The (110) surface plane of Zn2AgSc [F-43m, No. 216] (4.5 Å film) was studied in DFT-r2SCAN (remark: doubtful), where its average DOS within approximately ±0.2 eV of the Fermi level equals 0.503 states/eV per atom.

Pd2Te3 [R-3m, No. 166] was studied in optPBE-vdW, where its average DOS within approximately ±0.2 eV of the Fermi level equals 0.413 states/eV per atom.